Q: What does PBEsol give for Al$_\text{In}$ in indium monotelluride (space group Fm-3m, cubic) (1 out of 16)?
A: The energy of substitution is 0.2 eV.

Q: What does r2SCAN give for the LaPdAuGe$_2$(100) surface (space group P4/nmm, tetragonal) (d$_{slab}$ = 4.4 Å)?
A: The surface energy σ is 1.1 J m⁻².

Q: What does PBEsol give for the RuSn$_4$(110) surface (space group Ccce, orthorhombic) (d$_{slab}$ = 8.2 Å)?
A: The WF is 4.4 eV.

Task: estimate the HSE06+D3(BJ) result for SbNSe (space group P21/c) (remark: doubtful).
Answer: hole effective mass m$_h$* harmonically averaged over directions 0.284 m_e

Q: What does PBEsol give for Fe$_2$Ir$_3$ (space group R-3m, rhombohedral)?
A: The mean atomic volume is 13 Å3/atom.

Q: What does r2SCAN+D3(BJ) give for Sn substituting for S in 2H-WS2 (space group P63/mmc) (1 in 16)?
A: The energy of substitution is 3.8 eV.

Q: What does r2SCAN give for neutral V$_\text{Zn}$ in Hg$_3$ZnSe$_2$Te$_2$ (space group R3m, rhombohedral) (32-atom cell, chemical potentials of the pure elements)?
A: The formation energy E$_f$ is 1.8 eV.

Task: estimate the revTPSS result for Pb$_\text{Zn}$ in chalcopyrite zinc silicon arsenide (1 out of 10) (remark: doubtful: it includes the strain energy of another functional's geometry).
Answer: energy of substitution 2.1 eV

Task: estimate the HSE06 result for the TaCo$_3$(0001) surface (space group P6$_3$/mmc, hexagonal) (d$_{slab}$ = 6.2 Å).
Answer: calculated energy band gap 0.0 eV

Q: What does HSE06 give for P substituting for As in a sheet of SnAsTe3 (1 in 7) (remark: doubtful: the cells may differ in a second way, such as a distortion that only some of them made, so their differences needn't come from the stated change)?
A: The density of states within about 0.4 eV of the Fermi energy is 0.280 states/eV per atom.

Task: estimate the r2SCAN+rVV10 result for neutral V$_\text{Mg}$ in Mg$_2$NiAl$_3$ (space group P6$_3$/mmc, hexagonal) (36-atom cell, chemical potentials of the pure elements) (remark: doubtful: it includes the strain energy of another functional's geometry).
Answer: formation energy E$_f$ 1.5 eV

Q: What does r2SCAN give for the SrMnNiAs$_2$(100) surface (space group I-4m2, tetragonal) (d$_{slab}$ = 6.0 Å) (remark: doubtful: it includes the strain energy of another functional's geometry)?
A: The surface energy σ is 1.1 J m⁻².